1. oxygen vacancy complexed with nitrogen in the vicinity of the interface of amorphous Al$_2$O$_3$ with bixbyite-type In$_2$O$_3$(001), 1.9 Å into the amorphous Al2O3 from interface 1: HSE06 hybrid DFT (remark: one site in one model; shallow levels aren't counted) equilibrium charge state (E$_F$ at the VBM of bixbyite-phase In$_2$O$_3$) 3 e, equilibrium charge state (E$_F$ at the CBM of bixbyite-type In$_2$O$_3$) 0.00 e